Calculated properties

amorphous In-Ga oxide (In:Ga = 1:1), O atom (bonded to 3 Ga at 1.88 to 2.08 Å), defect-free, quenched sample 1 by r2SCAN (remark: such values missed their lab check; a learned potential made the glass) => ¹⁷O quadrupolar coupling constant C_Q 6.27 MHz, asymmetry parameter of the nuclear quadrupole interaction 0.33
gas-phase reaction Si(CH2SiMe3)F3 → SiF3 + CH2SiMe3 by ωB97M-V//PBE0-D3(BJ) => bond dissociation energy at 298 K (as an enthalpy) 438.8 kJ/mol, reaction Gibbs energy, Δ$_r$G, at T = 298 K and p = 1 bar 381 kJ/mol, reaction Gibbs energy, Δ$_r$G, at T = 500 K and p = 1 bar 341 kJ/mol, reaction Gibbs energy, Δ$_r$G, at T = 700 K and p = 1 bar 300 kJ/mol
elementary step Mo(CH$_2$CHCH$_2$)$_2$* + * → Mo(CH$_2$CHCH$_2$)(CH$_2$CHCH)* + H* on Mo(110) by r2SCAN+rVV10//rev-vdW-DF2 (remark: this method puts whole depositions too far uphill) => reaction energy with each species adsorbed separately -0.04 eV
substitutional N_O defect at the (100) 180° domain wall of Pca2_1 ZrO$_2$, defect of charge -1 at the 3-coordinated O site (0.25, 0.75, 0.25) in paraelectric parent coordinates, one per 51 Å² of wall, tetragonal pattern unreversed, polar layers unshifted, oxygen staying within its cation tetrahedron as the wall advances by PBEsol on r2SCAN+rVV10 geometries (remark: not checked against measurements; the fixed cell favours places midway through a step; depends on the cell's width; uncorrected for its images' field, which can attract the wall) => energy barrier for the domain wall to step through the defect in the easier direction 0.088 eV, harder-direction activation barrier for a domain-wall step across the defect 0.212 eV, highest overall energy barrier for domain-wall motion past the defect in the easier direction 0.297 eV, ΔE$_{barrier}$ for the DW to pass the defect, overall, harder direction 0.306 eV
a-SiO$_2$ with an OH site density of 4.1 sites/nm², trimethylaluminium adsorbed on a full inhibitor layer of bis(dimethylamino)dimethylsilane (bound by SiMe2(NMe2)2 + H* → SiC4H12N* + C2H7N; 2.1 per nm²), less one molecule per cell,, 1.45 nm² slab cell, gas phase at 10 Pa by transition-state theory on HSE06-D3(BJ)//r2SCAN+rVV10 (remark: not checked against measurements; one patch of a glass that a learned potential made; the reference layer relaxed to a lower form; the slab has a lower form; with estimated vibrations) => log10 of the fractional coverage of physisorbed or chemisorbed intact molecules in equilibrium with the gas at 250 °C, not counting reactions -2.6
β-Si$_3$N$_4$, C$_{Si}$, net charge +1, electron spin 1/2, roughly Cs local symmetry by r2SCAN on HSE06 geometries => total spin population on the C atoms 0.00 electrons, total spin population on the N atoms 0.99 electrons, total spin population on the Si atoms 0.01 electrons
C2H4 adsorbed on Mo/Si-terminated tetragonal MoSi2(110) by r2SCAN+rVV10//rev-vdW-DF2 (remark: the same calculation in rev-vdW-DF2 missed its lab check) => adsorption energy (negative values indicate binding) -1.44 eV, ΔE$_{form}$ (ref. CH$_4$(g) and H$_2$(g)) 1.18 eV
an adlayer of PF3 on Pt(111), 1.29 nm² cell by r2SCAN+rVV10//rev-vdW-DF2 (remark: a forced packing, past saturation) => coverage-averaged adsorption energy at 6.2/nm², per adsorbate, negative when stable -1.77 eV, coverage-averaged adsorption energy at 7.0/nm², per adsorbate, negative when stable -1.50 eV